According to LDA, InNi2Y [P6_3/mmc, no. 194] (remark: doubtful: it includes the strain energy of another functional's geometry) has a formation energy of -0.4 eV per atom.

At the r²SCAN level, MoP2V [P-3m1, no. 164] shows a formation energy of -0.8 eV per atom.

At the r²SCAN level, MgZnNa2F6 [Fm-3m] (remark: doubtful) shows a hole effective mass (harmonic mean over directions) of 5.059 m_e.

At the MGGAC level, Cr4Mg [P-1] shows a density of states within about 0.4 eV of the Fermi energy of 0.842 states/eV per atom.

According to LDA, GeLa3SSe [C2, no. 5] (remark: doubtful: it includes the strain energy of another functional's geometry) has an enthalpy of mixing ΔH_mix from the Immm end members La3GeSe2 and La3GeS2 of 4.541 meV atom⁻¹.

At the GW (G₀W₀@HSE06) level, PbCl4 [C2/c] (at 4.5 GPa) shows a calculated Eg (direct) of 3.450 eV.

At the GGA-PBEsol level, Hg3SeTe2 [P3m1] (remark: metallic, and in good metals electrons carry most of the heat; the lattice part leaves out scattering by electrons, so may be too high) shows a lowest zone-center optical phonon frequency (negative if imaginary) of 18.45 cm⁻¹, a mean κ_lat (T = 300 K) of 1.330 W/(m K), a phonon thermal conductivity perpendicular to the c-axis at 300 K of 1.300 W/(m K), a phonon thermal conductivity along the c-axis at 300 K of 1.389 W/(m K) and a directionally averaged lattice thermal conductivity at 300 K without isotope scattering of 1.332 W/(m K).

At the r²SCAN+rVV10 level, ZrPt2S2Te4 [P3m1] shows a formation energy of -0.6 eV per atom.